Calculated properties

According to r²SCAN+rVV10//rev-vdW-DF2, breakdown of CH3OH* into CH3* and OH* on an Mo(110) surface carrying a preadsorbed F layer of 7.1 atoms per nm² (lateral cell area: 1.12 nm²) (remark: the same calculation in rev-vdW-DF2 missed its lab check on clean surfaces' barriers; the layer rearranges into a higher form than its reference, and a lower one may exist; the barrier may be too high, as the path starts above the reactants' lowest state) has a reverse activation barrier from the separately adsorbed products of 2.94 eV.